Computed values

Formula; System; Method; Remark; Result
interface-adjacent In vacancy in the Al₂O₃/In₀.₅Ga₀.₅As(001) heterostructure with a cation-terminated In₀.₅Ga₀.₅As surface; 6.4 Å into the In0.5Ga0.5As from interface 2, the lower cation-terminated (001) face of In0.5Ga0.5As against Al2O3, at a site bonded to 4 As; HSE06; "one site in one model; the defect moves or rebonds away from this site"; "net spin moment (charge state +1) 0.00 μB; shortest distance across the vacancy, As-As (charge state +1) 2.47 Å"
atomic Al adsorbed on Al-terminated NiAl(100); -; RPBE//rev-vdW-DF2; the same calculation in rev-vdW-DF2 missed its lab check; formation energy (against Al(s)) -0.49 eV
amorphous phase of Ga₂O₃; reaction Ga-O + NH3 → Ga-NH2 + H-O of one molecule with one Ga-O bond, at one 1.78 Å bond picked for a low transition state, with the attacked Ga bonded to 4 O, and the leaving O to 2 Ga at an angle of 140° to the bond; r²SCAN+rVV10; "a learned potential made the glass; the attacked bond doesn't fully break"; "calculated gap of the cell at Γ (at the transition state) 2.50 eV; calculated gap of the cell at Γ (in the product) 2.51 eV"
amorphous In-Ga-Zn oxide (In:Ga:Zn = 5:1:6); "In atom (with a share of the trapped electrons; neighbours O at 2.09, 2.10 and 2.17 Å; nearest metal Zn at 2.82 Å; 4.02 Å from the defect) at interstitial H (charge -1; as a hydroxyl; nearest metals Zn at 2.2 Å, Zn at 2.4 Å, In at 2.5 Å, Zn at 2.7 Å and In at 2.7 Å)"; r2SCAN; "a learned potential made the glass; it may ionize in a larger cell; metals trap two of the electrons, and in HSE06 such forms are almost never as stable as charge +1"; gain of s electrons in the atom's sphere (relative to the same atom without the defect) 0.21